First-principles data

the reaction SiH4* + Cl* → SiH3* + HCl* on Si-terminated PtSi(011) (axes b < a < c) precovered with 6.3 Cl per nm² (surface cell area 1.58 nm²) was studied in optB88-vdW//rev-vdW-DF2 (remark: the same calculation in rev-vdW-DF2 missed its lab check on clean surfaces' barriers; the layer rearranges into a higher form than its reference, and a lower one may exist; only an estimate, as no saddle converged), where its activation barrier from the separately adsorbed reactants equals 0.89 eV.
Within HSE06, an O atom (bonded to 1 H at 0.99 Å and 2 Al at 1.86 to 1.87 Å; bonded to the added H; 1.3 Å into the amorphous Al2O3 from the interface at the N face (000-1) of GaN) at interstitial H (charge +1; 2.1 Å into the amorphous Al2O3 from the interface at the N face (000-1) of GaN) in a stack of Al2O3 layer on the (0001) surface of GaN (remark: one small model of the interface; the glass has partly ordered; includes a wider rearrangement of the stack) is found to have an intrinsic-atomic-orbital (IAO) charge of O (ground state) of -0.79 e.
Within binary-encounter-Bethe (BEB) theory on Hartree-Fock orbitals with an ωB97M-V threshold, gaseous TaCl2 (name: tantalum dichloride) (remark: not checked against measurements; a ground state's spin is unsure) is found to have an electron-impact ionization rate coefficient (Maxwellian electrons, kT = 2 eV) of 5.6e-16 m³/s, an electron-impact ionization rate coefficient (Maxwellian electrons, kT = 3 eV) of 3.7e-15 m³/s and an electron-impact ionization rate coefficient (Maxwellian electrons, kT = 5 eV) of 2e-14 m³/s.
An O atom (neighbours Ga at 1.83 Å (which has 4 O), Ga at 1.84 Å (4 O), Zn at 2.02 Å (5 O)) in amorphous Ga-Zn-O with Ga:Zn = 5:1 (defect-free, melt-quenched sample 7, broadened by 1 eV, energy scale aligned to the experimental peak of ZnO) was studied in LAK with a full core hole on r2SCAN geometries (remark: not checked against measurements; a learned potential made the glass), where its peak cross-section of the O K-edge absorption (1st of 3 peaks) equals 1.36 Mb, its peak cross-section of the O K-edge absorption (2nd of 3 peaks) equals 0.48 Mb and its peak cross-section of the O K-edge absorption (3rd of 3 peaks) equals 0.43 Mb.